First-principles data

At the r2SCAN level, an O atom (neighbours Ga at 1.86 Å (which has 4 O), In at 2.16 Å (5 O), Zn at 2.18 Å (4 O), In at 2.18 Å (4 O); 2.62 Å from the defect) at an O vacancy holding one H (charge +1; as H on metal; the missing O was bonded to 2 In and 1 Zn; nearest metals Zn at 1.9 Å, In at 2.1 Å, In at 2.3 Å, Ga at 3.2 Å and Ga at 3.3 Å) in amorphous InGaZnO4 (cooled at 270 K/ps) (remark: not checked against measurements; a learned potential made the glass; without the cell's charged background, about 0.2 eV higher per unit of positive charge; with the core hole its sign may differ) shows an O 1s binding energy shift in the initial-state approximation, relative to the O mean in the pristine film of 0.47 eV and an initial-state chemical shift of the O 1s XPS binding energy from the same atom's defect-free value of 0.55 eV.